Calculated properties

Compound & System & Functional & Remark & Result \\
\hline
clean rutile TiO$_2$(110) surface & O atom (in CHO2; bonded to C, and to Ti of the surface; one of 2 alike) of reacted HCOOH (split into CHO2 (on Ti) and H (on O)), coverage 0.87 × 10¹⁴ cm⁻² & r2SCAN on r2SCAN+rVV10 geometries & other products may be lower & Bader atomic charge q(O) in the electronic ground state -1.20 e; Q$_{Bader}$ of O (final state, incl. core-hole charge) -0.71 e; gain in QTAIM electron population of the adsorbate due to the core hole (exaggerates the charge transfer) 0.27 \\
hexagonal La$_2$O$_3$(0001) hydroxylated to 10.0 OH groups/nm² & surface O atom (bonded to 2 La, and to Zr of the adsorbate; 0.1 Å below the adsorbate-free surface's top heavy atom; one of 2 alike) beside the adsorbed product of the step O-H* + O-Zr(NMe2)3* → (O)2Zr(NMe2)2* + HNMe2 (earlier: Zr(NMe2)4 binds at O-H and loses NMe2 as HNMe2), coverage 0.83 × 10¹⁴ cm⁻² & r2SCAN on r2SCAN+rVV10 geometries & one of several forms of this termination; the surface is metastable, as it has a lower form; the product may have lower forms & Bader atomic charge q(O) in the electronic ground state -1.32 e; difference between the highest and lowest initial-state O 1s shifts of like atoms 0.14 eV \\
α-Al$_2$O$_3$ & Y incorporated on the Al sublattice adjacent to Y incorporated on the Al sublattice (YAl–YAl), q = 0 & r2SCAN & - & net atomic charge from Bader analysis for one O atom 1.2 Å from the center of the defect -1.54 e; net atomic charge from Bader analysis for one O atom 1.9 Å from the center of the defect -1.61 e; net atomic charge from Bader analysis for one O atom 2.1 Å from the center of the defect -1.63 e; net atomic charge from Bader analysis for one Al atom 2.4 Å from the center of the defect 2.51 e; net atomic charge from Bader analysis for one O atom 2.6 Å from the center of the defect -1.60 e; average Bader charge of 3 O atoms 2.9 Å from the defect center -1.61 e \\
baddeleyite-type HfO$_2$ & Ta interstitial defect (Ta$_{\mathrm{i}}$), charge +3, atom: O with 3 Hf at 2.18 to 2.24 Å, 1 Ta at 2.25 Å and 1 O at 2.62 Å, 2.3 Å from the defect & r2SCAN & the ground state's spin is unsure & ground-state q$_{Bader}$(O) -1.35 e; defect-induced change in the Bader charge on oxygen 0.00 e \\